optPBE-vdW run on WIn2OF5 (space group I4mm), P = 6 GPa finished: V/N = 16 Å^3/atom
r2SCAN+D3(BJ) run on SnPt2S3Se3 (space group P3m1) finished: V/N = 21 Å^3/atom
HSE06+D3(BJ) run on Hf3TaS2Te5Se (space group Pm), (010) in-plane biaxial strain of -3% finished: V/N = 24 Å^3/atom
DFT (PBEsol) run on Sc2FeGa4Ge2 (space group I4/mmm) finished: V/N = 17 Å^3/atom
DFT (PBEsol) run on HfZrSi2C4 (space group P3m1) finished: V/N = 13 Å^3/atom
rev-vdW-DF2 run on VSnS2Se2 (space group P-3m1) finished: V/N = 22 Å^3/atom
r2SCAN+rVV10 run on Ge3Te4 (space group R-3m), P = 1 GPa finished: V/N = 27 Å^3/atom
DFT (r2SCAN) run on Sr12Si3GeO4 (space group Pm), ε_[001] = +1.5%, uniaxial finished: V/N = 26 Å^3/atom
MS1 run on Na2MnI6 (space group Fm-3m) finished: V/N = 39 Å^3/atom
DFT (r2SCAN) run on Ba2ScBiO6 (space group Fm-3m) finished: V/N = 15 Å^3/atom
DFT (PBEsol) run on Y4LaIn3O12 (space group P-1) finished: V/N = 14 Å^3/atom
DFT (r2SCAN) run on Y3ScPt4Ag4 (space group Cm), +1.2% uniaxial strain along [100] finished: V/N = 20 Å^3/atom
DFT (PBEsol) run on NbRu3O8 (space group C2/m), P = 10 GPa finished: V/N = 10 Å^3/atom
MACE-MPA-0 (machine-learned potential) run on MnRh2TeO8 (space group P2/m) (remark: doubtful) finished: V/N = 12 Å^3/atom
MACE-MPA-0 (machine-learned potential) run on Ag2CoSnS4 (space group I-4), +0.5% biaxial strain in the (001) plane finished: V/N = 23 Å^3/atom
MACE-MPA-0 (machine-learned potential) run on Pt2CoAl4 (space group P4/mmm) finished: V/N = 15 Å^3/atom
PET-OMAD-S (machine-learned potential) run on Mg2Hg2ZnTe5 (space group R3m), R3m site ordering, fraction of unlike pairs = 12% finished: V/N = 33 Å^3/atom
DFT (r2SCAN) run on stannite Ag2ZnSnS4, P = 4.5 GPa finished: V/N = 21 Å^3/atom
MACE-MPA-0 (machine-learned potential) run on Cs2CdZnF6 (space group I4/mmm) finished: V/N = 17 Å^3/atom
DFT (PBEsol) run on Rb2Na2Pb4SbAs3 (space group Cm), +2% biaxial strain in the (001) plane finished: V/N = 33 Å^3/atom
TM run on MgAu2Al (space group Fm-3m) finished: V/N = 16 Å^3/atom
PET-OMAD-S (machine-learned potential) run on Mn2Hf3Si4 (space group C2/m), (001) in-plane biaxial strain of +0.75% finished: V/N = 15 Å^3/atom
DFT (PBEsol) run on Na5HF4 (space group C2/m) finished: V/N = 13 Å^3/atom
rev-vdW-DF2 run on Cs3RbCl4 (space group Im-3m) finished: V/N = 34 Å^3/atom